{"formula": "YSc2Al", "sg": "P4/mmm", "case": "neutral antisite Al on the Sc sublattice (Al_Sc), periodic cell with 32 atoms", "xc": "HISS", "DOS near EF (about ±0.4 eV) [states/eV per atom]": 0.874}
{"formula": "Y2PdAuAl4 (0 1 0) surface", "sg": "Amm2", "case": "thickness t = 6.5 Å", "xc": "DFT (PBEsol)", "DOS near EF (about ±0.2 eV) [states/eV per atom]": 0.739}
{"formula": "AuAl", "sg": "Cmcm", "case": "substitutional Ga on the Al site (Ga_Al), substitution level 1/12", "xc": "vdW-DF-C09", "DOS near EF (about ±0.4 eV) [states/eV per atom]": 0.255}
{"formula": "ScInS2 (11-20) surface", "sg": "P63/mmc", "case": "thickness t = 3.7 Å", "xc": "r²SCAN+SOC", "remark": "doubtful: it includes the strain energy of another functional's geometry", "surface formation energy [J/m^2]": 0.46}
{"formula": "KAgRuCl6", "sg": "P312", "xc": "HSE06 hybrid DFT", "remark": "doubtful", "theoretical largest Eg near the Fermi energy [eV]": 1.449}
{"formula": "RuSnPb", "sg": "Ima2", "xc": "OFR2", "average volume per atom [Å^3/atom]": 20.3}
{"formula": "TaWMo2S8", "sg": "Pm", "xc": "rev-vdW-DF2", "DOS near EF (about ±0.4 eV) [states/eV per atom]": 0.250}
{"formula": "L21 Co2MnGa", "case": "substitutional Zn on the Co site (Zn_Co), substitution level 1/16", "xc": "PBEsol+DMFT", "largest long-lived d-shell local moment in the paramagnetic state [μB]": 3.251, "instantaneous d-shell moment (maximum over sites) [μB]": 3.470}